Calculated properties

intermetallic Mg3Y2Co2 (Cmmm, #65), (100) surface plane, 3.7 Å slab by HISS => calculated band-gap energy 0.00 eV
barium magnesium silicide BaMg2Si2 (I4/mmm, #139), (100) surface plane, 9.2 Å slab by MVS => calculated band-gap energy 0.00 eV
PdTeO3 (P21/m, #11), atomically thin sheet, 2L by HISS+SOC => calculated band-gap energy 3.36 eV
MgHN (Ama2), (110) surface, 3.5 Å film by WC => calculated band-gap energy 2.03 eV
scandium indium aluminum nitride ScIn2AlN4 (I-4, #82), (100) surface plane, 7.2 Å slab by PBEsol => calculated band-gap energy 0.00 eV
calcium titanium fluoride CaTiF6, (001)-oriented film, ~8 Å thick, outermost F replaced by Cl by HSE12s => calculated band-gap energy 5.02 eV
K3OBr (P4/mbm, #127) by PBEsol => calculated band-gap energy 0.96 eV
Ge5SSe3Te (R3m, #160), (11-20) surface plane, 7.9 Å slab by HSE06 => calculated band-gap energy 1.31 eV